{"formula": "A-type La₂O₃", "case": "element: O", "xc": "HSE06, with a core hole", "HSE06 range of O 1s core-level binding energies over all sites [eV]": 0.41}